HSE gives chalcopyrite CuGaTe2 a calculated least direct gap of 1.39 eV. When it is measured, the band gap is 1.23 eV (chalcopyrite).
GGA-PBEsol gives Ga2BiSb in I-42d, no. 122 a net magnetic moment of 0.0 μB per atom.
r²SCAN gives La4GeSe3 in I4/mmm a bulk modulus of 68 GPa.
r2SCAN+U gives huntite-type NdFe3(BO3)4 a density of 4.45 g/cm³ and an energy above competing phases of 15 meV/atom.